DFT results

With rev-vdW-DF2, we obtain for an ordered monolayer of the phosphonic acid C12H24F3O3P (R-PO(OH)2 → RPO3H* + H*, R = 12,12,12-trifluorododecyl, H* on a surface anion) on bare (101)-oriented anatase TiO2 substrate (3.45 molecules/nm², 2 per cell) (remark: this kind of calculation missed its lab check; such changes were mostly too negative) a change in work function on coating (the step in the vacuum level, with no band bending) of -0.02 eV.